First-principles data

| Formula | Space group | Theory | Remark | Heat of formation [eV per atom] |
|---|---|---|---|---|
| C$_{2}$GeTa$_{2}$Zr$_{5}$ | I4/mmm | r2SCAN | - | -0.1 |
| CdGaSc | P-6m2 | LDA | - | -0.5 |
| half-Heusler NbRuSb | F-43m | PBEsol | - | -0.4 |
| TaW$_{3}$ | P4/mmm | HSE06 | - | -0.1 |
| AsCsMg | P4/nmm | optB88-vdW | - | -0.8 |
| AcAg$_{2}$BS$_{3}$Se | P1 | HSE06 | doubtful | -1.0 |
| CY$_{2}$ electride | - | HSE06 | doubtful: it includes the strain energy of another functional's geometry | -0.4 |
| Ti6PdIn | Pm-3 | HSE06 | doubtful: it includes the strain energy of another functional's geometry | -0.2 |
| Se$_{4}$SnZr | P2/m | HSE06+D3(BJ) | - | -0.9 |
| MgPt2In | Pmm2 | r2SCAN | - | -0.7 |
| BaCaPd2O6 | Amm2 | r2SCAN+D3(BJ) | - | -1.6 |
| RhY$_{3}$Zn$_{2}$ | P4/mmm | r2SCAN+D3(BJ)-ATM | - | -0.6 |
| In3Al3P5N | P3m1 | PET-MAD-S 1.6 (machine-learned potential) | - | -0.5 |
| S$_{5}$SeZr$_{3}$ | R3 | LDA | - | -1.6 |
| Ti3Ga | Pm-3n | MS-B86bl | - | -0.3 |
| BrPTe | P3m1 | HSE06+D3(BJ) | - | -0.1 |
| Zr4Cu3In | P4/mmm | BEEF-vdW | - | -0.1 |
| Cu2SiS2Se | Imm2 | PET-MAD-S 1.6 (machine-learned potential) | - | -0.5 |
| AsIr$_{2}$O$_{8}$P | Imm2 | vdW-DF-cx | doubtful: the cell isn't fully relaxed | -1.2 |
| BaBiGa | P3m1 | LDA | - | -0.7 |
| Hf$_{2}$In$_{3}$La | P4/mmm | optB88-vdW | doubtful: it includes the strain energy of another functional's geometry | -0.2 |
| At$_{3}$Cd | C2 | TM | - | -0.5 |
| Au$_{3}$Zn | P6$_{3}$/mmc | PBEsol | - | -0.1 |
| TiIrGe | P-6m2 | LDA | doubtful: it includes the strain energy of another functional's geometry | -0.8 |